[rev-vdW-DF2] Ag2Pd (Pnma, no. 62), (100)-oriented surface, 11.5-Å-thick slab: density of states within about 0.2 eV of the Fermi level = 0.315 states/eV per atom
[MVS] Al2CuCo (Fm-3m, no. 225), (110)-oriented surface, 6.1-Å-thick slab: density of states within about 0.2 eV of the Fermi level = 0.586 states/eV per atom
[hybrid DFT (HSE06)] SrPdIn (Pnma), (001) surface, 12.7 Å film: density of states within about 0.2 eV of the Fermi level = 0.507 states/eV per atom
[BEEF-vdW] Sr2Ba5 (R-3m, no. 166): density of states within about 0.2 eV of the Fermi level = 1.366 states/eV per atom